Calculated properties

## wurtzite ZnO (space group P63mc), Ag on Zn's site next to a vacancy of Zn, net spin 0 μB at charge -1 and 1 μB at charge -2
HISS + one-dimensional multiphonon theory with HSE06 coupling results
remark: a lower electronic state was found; other routes probably dominate; depends on where the coupling is taken; such values missed their lab check badly, and real capture can be far faster
σp(T = 300 K) for direct multiphonon capture of a hole at a defect of charge -2: 1.9e-15 cm²

## monoclinic ZrO2 (space group P21/c), Pt on Zr's site, net spin 1 μB at charge -1 and 0 μB at charge -2, in a metastable form at charge -2
r²SCAN + one-dimensional multiphonon theory with HSE06 coupling results
remark: one charge is never the lowest (negative U); the host also self-traps holes; from an extrapolated curve; other routes probably dominate; such values missed their lab check badly, and real capture can be far faster
σp(T = 300 K) for direct multiphonon capture of a hole at a defect of charge -2: 1.8e-22 cm²

## monoclinic HfO2, N–N complex (N_O–N_O), first O site 3-coordinate by Hf, mean 2.08 Å, second O site 3-coordinate by Hf, mean 2.08 Å, spin-only moments 0 μB (charge 0) and 1 μB (charge -1), charge -1 in a higher-lying local minimum
HISS + one-dimensional multiphonon theory with HSE06 coupling results
remark: it has rearranged away from the named sites; one charge is never the lowest (negative U); such values missed their lab check badly, and real capture can be far faster
electron capture cross-section σn at 300 K via direct multiphonon emission, defect charge q = 0 before capture: 8.5e-16 cm²

## ZnGaInO4 (space group P2/m, #10), vacancy–Al complex (V_Ga–Al_Ga), cation-ordered cell, M = 1 μB at charge 0, M = 0 μB at charge -1
DD-r²SCAN + one-dimensional multiphonon theory with HSE06 coupling results
remark: one charge is never the lowest (negative U); from an extrapolated curve; other routes probably dominate; such values missed their lab check badly, and real capture can be far faster
σp(T = 300 K) for direct multiphonon capture of a hole at a defect of charge -1: 4.6e-17 cm²

## GaN, vacancy–Fe complex (V_Ga–Fe_Ga), spin state with total moment 2 μB for defect charge 0 and 3 μB for defect charge -1
r²SCAN + one-dimensional multiphonon theory with HSE06 coupling results
remark: the spin is unsure; may be a broken-symmetry spin state; from an extrapolated curve; other routes probably dominate; such values missed their lab check badly, and real capture can be far faster
electron capture cross-section σn at 300 K via direct multiphonon emission, defect charge q = 0 before capture: 9.3e-24 cm²

## 4H-SiC, Mg–B complex (Mg_Si–B_Si), both on k sites of Si, spin moment 1 μB in charge state -2 and 0 μB in charge state -3, metastable in charge state -3
DD-r²SCAN + one-dimensional multiphonon theory with HSE06 coupling results
remark: the pair isn't bound at some charges; such values missed their lab check badly, and real capture can be far faster
electron capture cross-section σn at 300 K via direct multiphonon emission, defect charge q = -2 before capture: 2.7e-21 cm²

## zinc-blende GaAs (space group F-43m), Pd on Ga's site, net spin 2 μB at charge -1 and 1 μB at charge -2
HSE06 + one-dimensional multiphonon theory results
remark: the spin is unsure; from an extrapolated curve; such values missed their lab check badly, and real capture can be far faster
electron capture cross-section σn at 300 K via direct multiphonon emission, defect charge q = -1 before capture: 5.8e-17 cm²
electron capture cross-section σn at 150 K via direct multiphonon emission, defect charge q = -1 before capture: 2.9e-17 cm²
electron capture cross-section σn at 450 K via direct multiphonon emission, defect charge q = -1 before capture: 6.9e-17 cm²
direct multiphonon electron capture coefficient at 300 K for the defect in charge state -1: 2.8e-09 cm³/s
Eσ for electron capture near 300 K, initial charge state q = -1: 0.02 eV

## alpha-Al2O3 (space group R-3c), vacancy of O next to a vacancy of O, net spin 0 μB at charge +2 and 1 μB at charge +1
r²SCAN + one-dimensional multiphonon theory with HSE06 coupling results
remark: other routes probably dominate; such values missed their lab check badly, and real capture can be far faster
σp(T = 300 K) for direct multiphonon capture of a hole at a defect of charge +1: 4.7e-24 cm²